Calculated properties

## NiO2 (R-3m), sheet, 4 layers
rVV10 results
ionization potential (IP): 8.1 eV

## Ga5Al3AsSb7 (Pmm2)
PBE0 results
theoretical width of the largest electronic gap close to EF: 1.561 eV
theoretical electronic gap between occupied and empty levels: 1.561 eV

## trigonal GaRaAs (No. 156)
DFT-PBEsol results
elastic stiffness constant C44: 37.27 GPa
ν_VRH: 0.270
longitudinal sound speed in the polycrystalline material: 3.141 km/s
S-wave velocity of the polycrystalline material: 1.763 km/s
elastic Debye temperature θD: 189.3 K

## (001) cubic NiSeS surface (No. 198), 14.2 Å film
optB86b-vdW results
E_vac − EF: 5.1 eV

## (101) tetragonal AlAu surface (No. 140), 10.5 Å film
HSE03+SOC results
remark: doubtful: it includes the strain energy of another functional's geometry
specific surface energy: 1.1 J/m^2

## (100) tetragonal Ga3RhCa surface (No. 107), 6.3 Å film
r²SCAN+rVV10 results
DOS near EF (about ±0.2 eV): 0.614 states/eV per atom

## NbMoSi2C4 (P3m1), P substituting for Si (site 1 of 2), 1 in 8
DFT-HSE06 results
DOS near EF (about ±0.4 eV): 0.300 states/eV per atom

## body-centered cubic V, Co at a substitutional site, 6.25% Co
DFT-r2SCAN results
DOS near EF (about ±0.4 eV): 1.384 states/eV per atom

## Zr3TiO8 (P-43m), N substituting for O (4-fold site), 12.5% N
mBJ results
total spin magnetic moment of the cell: 1 μ_B
max. atomic spin moment ms: 0.599 μ_B

## Cu2MoSe4 (I-42m)
HSE12s results
me*: 1.17 m₀

## (010) monoclinic ordered PbS0.25Se0.75 surface (No. 12), 4.3 Å film
DFT-HSE06 results
theoretical bandgap energy: 2.2 eV

## trigonal ZnLaMg (No. 157)
optB88-vdW results
DOS near EF (about ±0.4 eV): 0.867 states/eV per atom

## monoclinic Zn3Y6Si2Ge (No. 12)
DFT-HSE06 results
mean atomic volume: 22 A^3/atom

## rhombohedral ScKSeTe (No. 160)
DFT-HSE06 results
mean atomic volume: 29 A^3/atom

## TiZrNiSi3 (Pm)
DFT-PBEsol results
mean atomic volume: 15 A^3/atom

## SnPd2Er, (110) film, about 9 Å thick, with Y for the outermost Er
DFT-PBEsol results
theoretical bandgap energy: 0.0 eV